{"formula": "InS", "sg": "Fm-3m", "xc": "HSE12s", "theoretical band gap [eV]": 0.0, "lab value": "InS (orthorhombic, Pnnm): band gap 2.07 eV (4.2 K)"}
{"formula": "trigonal Ag2AsCaPSr", "sg": "P3m1", "case": "superlattice with a 1 + 1 repeat", "xc": "LDA", "remark": "doubtful: this method may have relaxed the cell to another structure than the given one", "theoretical band gap [eV]": 0.2}
{"formula": "cubic RhAl2 intermetallic", "sg": "Fm-3m", "xc": "PBEsol", "theoretical band gap [eV]": 0.0}
{"formula": "tetragonal Nd2InTl intermetallic", "sg": "P4/mmm", "xc": "PBEsol+SOC", "theoretical band gap [eV]": 0.0}
{"formula": "rhombohedral ScInO3 (scandium indium oxide)", "sg": "R3c", "xc": "PBEsol0", "theoretical band gap [eV]": 5.0}
{"formula": "orthorhombic In8S2SeTe", "sg": "Pmm2", "case": "superlattice with a 1 + 1 repeat", "xc": "HSE12s", "theoretical band gap [eV]": 0.0}
{"formula": "trigonal SeSnTe", "sg": "P3m1", "case": "superlattice with a 3 + 3 repeat", "xc": "N12-SX", "theoretical band gap [eV]": 0.0}
{"formula": "orthorhombic CaLaCu2Si4 (calcium lanthanum copper silicide)", "sg": "Amm2", "xc": "HISS", "theoretical band gap [eV]": 0.0}
{"formula": "orthorhombic VWB2 (vanadium tungsten boride)", "sg": "Imm2", "xc": "PBEsol", "theoretical band gap [eV]": 0.0}
{"formula": "orthorhombic Pt2Rh2CuAl3 intermetallic", "sg": "Pmmm", "case": "superlattice with a 1 + 1 repeat", "xc": "PBEsol+DMFT", "theoretical band gap [eV]": 0.0}
{"formula": "Pb3SeSI2", "sg": "P2/m", "case": "2 + 2 superlattice", "xc": "HSE06", "theoretical band gap [eV]": 1.9}
{"formula": "tetragonal CdHgS2 (cadmium mercury sulfide)", "sg": "P4/mmm", "case": "superlattice with a 1 + 1 repeat", "xc": "MS-B86bl", "theoretical band gap [eV]": 0.0}